First-principles data

crystal; case; method; remark; Arrhenius E_a of the reaction from the adsorbed state at 250 °C [eV]; base-10 logarithm of the Arrhenius A factor for reaction from the adsorbed precursor state in s⁻¹ at 250 °C; base-10 logarithm of the unimolecular rate constant from the adsorbed state in s⁻¹ at 250 °C; log10 of the reverse rate constant in s⁻¹ at 250 °C; E_a for desorption of the gaseous product (Arrhenius, 250 °C) [eV]; log10 of the frequency factor for desorption of the gaseous product in s⁻¹ at 250 °C
amorphous SiO2 with 4.1 OH per 100 Å² of surface; "reaction O-H* + RuCp2 → O-Ru(C5H5)* + CpH (RuCp2 = bis(cyclopentadienyl)ruthenium) at a full inhibitor layer of (dimethylamino)trimethylsilane (bound by SiMe3(NMe2) + H* → SiC3H9* + C2H7N; 2.8 per nm²), less one molecule per cell,, 1.45 nm² supercell, gas pressure 10 Pa"; transition-state theory on r2SCAN+rVV10; "not checked against measurements; one patch of a glass that a learned potential made; the slab has a lower form; with estimated vibrations"; 2.14; 11.6; -9.1; 3.1; 1.45; 18.0